Calculated properties

PbHgS2 (P3m1) was studied in RPA@r²SCAN, where its energy of formation equals -0.44 eV/atom.

trigonal Hf4WSe8Te2 (P3m1) was studied in r²SCAN+rVV10, where its energy of formation equals -1.14 eV/atom.

orthorhombic Co2Ni3 (Immm) was studied in DFT-PBEsol, where its energy of formation equals 0.00 eV/atom.

Within r²SCAN+rVV10, HfSnVS6 (P312) (remark: doubtful: it includes the strain energy of another functional's geometry) is found to have an energy of formation of -1.10 eV/atom.

Within DFT (r2SCAN), Nb2BiS6 (C2/m) is found to have an energy of formation of -0.80 eV/atom.

Within SevenNet-0 (machine-learned potential), monoclinic Sc4BiSe3 (P2/c) is found to have an energy of formation of -1.42 eV/atom.

Nb6C5N (P-31m) was studied in SevenNet-0 (machine-learned potential), where its energy of formation equals -0.54 eV/atom.

Ti4AuIn3 (P4/mmm) was studied in DFT (r2SCAN), where its energy of formation equals -0.29 eV/atom.

As measured, NaHO (rhombic, Cmcm) has a formation enthalpy of -425 kJ/mol (298 K). NaHO (P4/nmm) was studied in SevenNet-l3i5+D3(BJ) (machine-learned potential), where its energy of formation equals -1.39 eV/atom.

Within SOGGA, cubic VCu3 (Pm-3m) is found to have an energy of formation of 0.27 eV/atom.

FeRh2Ge (Fm-3m) was studied in DFT (LDA), where its energy of formation equals -0.23 eV/atom.

orthorhombic Ti6AlGaN2 (Amm2) was studied in DFT (LDA) (remark: doubtful: it includes the strain energy of another functional's geometry), where its energy of formation equals -1.32 eV/atom.